DFT results

Experiment gives MoC (phase not stated) a formation enthalpy of -8.368 kJ/mol (298 K).
Task: estimate the DFT-r2SCAN result for MoC (space group Immm).
Answer: formation energy from the elements -0.02 eV/atom

Task: estimate the DFT-r2SCAN result for Sr2As7I (space group P213).
Answer: formation energy from the elements -0.74 eV/atom

Task: estimate the r2SCAN+rVV10 result for K2Sc6Te9 (space group P63/mcm).
Answer: formation energy from the elements -1.44 eV/atom

Task: estimate the r2SCANh result for NiTa2O6 (space group P321).
Answer: formation energy from the elements -2.78 eV/atom

Q: What does r2SCAN+rVV10 give for EuIn16Ga18GeAs36 (space group Pm)?
A: The formation energy from the elements is -0.37 eV/atom.

Task: estimate the DFT-r2SCAN result for ZnBeS2 (space group P41212).
Answer: formation energy from the elements -1.03 eV/atom

Q: What does DFT-r2SCAN give for Hf3TaCu3Pb (space group I4/mmm)?
A: The formation energy from the elements is -0.01 eV/atom.

Q: What does DFT-r2SCAN give for PbSiO4 (space group I41/amd)?
A: The formation energy from the elements is -1.86 eV/atom.

Q: What does DFT-r2SCAN give for Be7HgPo8 (space group C2)?
A: The formation energy from the elements is -0.10 eV/atom.

Task: estimate the r2SCAN+U result for NiSbF5 (space group C2/c).
Answer: formation energy from the elements -2.34 eV/atom

Q: What does r2SCAN+rVV10 give for Cu4Ga3AlTe8 (space group P-4)?
A: The formation energy from the elements is -0.34 eV/atom.

Task: estimate the r2SCAN+rVV10 result for NaLi3TiTeSe3 (space group P21).
Answer: formation energy from the elements -1.25 eV/atom